First-principles data

## Al4P3As (Cm), (010) surface, 5.9 Å film
DFT (PBEsol) results
computed min. direct gap: 0.296 eV